Simulation summary

With rev-vdW-DF2, we obtain for cyclo[C(CH₂CH₃)(O)CHCHCHCH]* + O* → cyclo[C(CH₂CH₃)(O)CHCCHCH]* + OH* on Ir(211) a dTS(C-H), breaking bond of 1.79 angstrom, a H-O bond length in the transition state (forming bond) of 1.06 angstrom, a magnitude of the imaginary vibrational wavenumber at the saddle point, slab kept rigid of 153 cm-1, a q_ads(TS), net Bader charge of -1.19 e and a zero-point energy correction to the forward activation energy of -0.14 eV. With HSE06 on r2SCAN+rVV10 geometries, we obtain for Hf-for-Zr substitution at the (100)-plane 180° ferroelectric domain wall in o-phase (Pca2_1) ZrO₂ (tetragonal mode preserved across the wall, polar layers in registry, charge state 0, defect at (0, 0, 0) in the nonpolar parent cell, one defect per 51 Å² of wall, wall motion with O remaining inside its cation tetrahedron) (remark: not checked against measurements; depends on the cell's width) a domain-wall motion barrier without the defect, for the same wall area of 0.210 eV. Calculations on the NiO(CH₂CHCH₂)* fragmentation step giving NiO* + CH₂CHCH₂* on an Ni(111) slab with optB88-vdW//rev-vdW-DF2 (remark: the same calculation in rev-vdW-DF2 missed its lab check) yield an activation barrier relative to the adsorbed reactant of 0.68 eV. With r2SCAN+rVV10, we obtain for SiMe2Cl2 adsorbed on fluorinated α-Al2O3(0001), with 15.3 bridging F per nm² (molecularly adsorbed at 0.73 per nm²) a q_ads (Bader, net) of 0.02 e and a vacuum level shift ΔE_vac due to adsorption of -0.34 eV. Calculations on the splitting of the silicon model compound Si(SiH₃)₂(OH)-SiH₃ at the Si-Si bond by the F⁻ anion in water (associative attack at 1 molar etchant, with 2 more water molecules included explicitly) with ωB97M-V/SMD//B3LYP-D4 (remark: this method missed its lab check) yield an Eel(product complex) − Eel(separated reactants) of -116.4 kJ mol⁻¹. Calculations on the elementary step CH₂NH₂* + * → CHNH₂* + H* on Al₃Ti(110) with Al termination with optB88-vdW//rev-vdW-DF2 (remark: not checked against measurements) yield a ΔE_rxn (species adsorbed separately) of 0.73 eV. With HSE06-D3(BJ)//r2SCAN+rVV10, we obtain for the reaction SiH2Cl* → SiHCl* + H* (decomposition of an adsorbed fragment; the group's H moves to a surface Si atom that is three or more bonds from its site, and its Si atom bonds to a surface Si atom that is two bonds from its site) at the two atoms of one dimer (Si-SiH2Cl and Si-Cl) on otherwise clean Si(001)-2x1 strained in plane by +3.0% (slab model with a 2.51 nm² lateral cell) (remark: r2SCAN+rVV10 missed its lab check on barriers; a bare dimer is flat rather than buckled in some state; a lower path may exist; on this stretched face a flat dimer may be lower) a forward reaction barrier, Ea,fwd of 1.49 eV and a backward reaction barrier of 2.33 eV. With rev-vdW-DF2, we obtain for adsorbed NO on silicon-terminated MoSi₂(10-11) (hexagonal polymorph) (remark: some starts fell apart, so it may be short-lived) a change in zero-point energy upon adsorption of 0.06 eV, a total net Bader charge summed over the adsorbate atoms of -2.27 e, a work-function difference between the surface with and without the adsorbate, one adsorbate per 1.07 nm² of 0.11 eV and an ω_max of the adsorbate (harmonic) of 627 cm-1. With RPBE, we obtain for the yttrium adatom on a (010)-oriented, Y-terminated surface of CrB-structure YSi (unreconstructed surface, lowest-energy termination) (remark: the same calculation in r2SCAN missed its lab check on pure metals' adatoms; uses lower magnetic states in which it wasn't relaxed; this ideal face wouldn't be stable in equilibrium) a migration barrier along [001] of 0.56 eV, a diffusion activation energy Q = E_f + Em along [001], stoichiometric crystal at 300 °C of 2.89 eV, a migration barrier across [001] of 1.22 eV and an E_f + Em, diffusion ⊥ [001], stoichiometric, 300 °C of 3.54 eV. With r2SCAN+rVV10, we obtain for one CH4 molecule in amorphous SiO₂ structure of typical density obtained via bond-switching moves (static, min.-energy site, 1 cell, d(center–nearest atom) = 3.25 Å in pristine glass, min. contact d(H···O) = 2.41 Å) (remark: the glass is a bond-switching model) a Bader charge q_mol of the molecule of 0.00 e, an internuclear distance of the longest bond in the molecule of 1.092 angstrom, a maximum displacement magnitude among the glass matrix atoms of 0.07 angstrom and a ΔE_strain of the amorphous host of 0.01 eV. With HSE06-D3(BJ) on r2SCAN+rVV10 geometries, we obtain for a parallel bilayer of PtS2 on GaS in AbbA BcA stacking (sites lettered from the bottom, anions in capitals, strained to a common lattice) (remark: not checked against measurements) a Δφ (electrostatic potential in vacuum, above minus below) of -145.2 mV. Calculations on the aqueous cleavage of the Si-O bond of SiF3-OSO2OH (a cluster model of SiO2 in sulfuric acid) by HF with H3O⁺ (3 extra explicit H2O, [preassociated etchant] = 1 M, associative mechanism) with LC-ωPBE-D3(BJ)/SMD//B3LYP-D4 (remark: this method missed its lab check) yield a G(reactant complex) − G(separated reactants) at 25 °C of -5.4 kJ mol⁻¹, a G_rel of the Si–F bond-forming, H-transfer transition state TS1 (25 °C, zero at separated reactants) of 14.7 kJ mol⁻¹, a free energy ΔG of the reaction intermediate referenced to infinitely separated reactants (adduct, 25 °C) of -18.6 kJ mol⁻¹ and a G(product complex) − G(separated reactants) at 25 °C of -28.8 kJ mol⁻¹. Calculations on Au (gold) in Fm-3m, no. 225 (at the r2SCAN equilibrium geometry) with r2SCAN + SOC + Boltzmann transport with a constant relaxation time (remark: the same calculation in r2SCAN missed its lab check on Hall coefficients for a constant mean free path) yield an ordinary Hall coefficient for ωcτ ≪ 1 at 295 K (RH < 0 for electrons) of -0.776 ×10⁻¹⁰ m³/C. Calculations on Y-substituted rutile TiO₂ (8-f.u. supercell, 2 Y_Ti, 1 oxygen vacancy) (most stable configuration found, (101)-oriented film pseudomorphic on MoO₂, P1 symmetry, axes of the ideal rutile cell) with r2SCAN+rVV10 (remark: not checked against measurements; undoped rutile TiO2 comes out much too soft; includes local shifts around the defects) yield an average polar shift of Ti in the a direction of 0.080 angstrom, an average polar displacement of Ti along b of 0.087 angstrom, an average Ti polar off-centering along c of 0.001 angstrom and a point-charge polarization with formal ionic charges of 10.4 μC/cm². Calculations on the initial uptake of (cyclopentadienyl)tris(dimethylamido)hafnium after the inhibitor methanesulfonic acid (100 Pa; a layer with a one-molecule gap in each cell wherever it stays) on bare Cu(111) surface relative to amorphous SiO₂ with 4.1 OH nm⁻² (precursor pressure at the surface 10 Pa) with transition-state theory on rev-vdW-DF2//r2SCAN+rVV10 (no better than guessing on published processes) (remark: this method missed its lab check on sticking probabilities; first steps on ideal surfaces, not a film's selectivity; one patch of a glass that a learned potential made; the slab has a lower form; this approach missed its lab check on selectivity; uptake on Cu(111) is rough; uptake on SiO2 is rough) yield a log10 of the uptake rate ratio of Cu(111) to SiO₂ at 150 °C of 4.5. With r2SCAN+rVV10 with PBEsol's Born charges and ε∞, we obtain for perovskite-phase SrTiO₃ with 1 indium and 1 niobium co-substituted for titanium in every 4 formula units (lowest-energy configuration found, zero stress, space group P1, pseudocubic axes a ≤ b ≤ c, single-domain response at 0 K and constant strain) (remark: this method missed its lab check; functionals disagree on how polar it is; the cell is polar, so this may be a frozen ferroelectric's response; omits the quantum motion that keeps real SrTiO3 non-polar) an average static dielectric constant of 93.8, a static εr (E ∥ a) of 62.0, an εb(0) of 72.7 and a zero-frequency relative permittivity for E ∥ c of 147.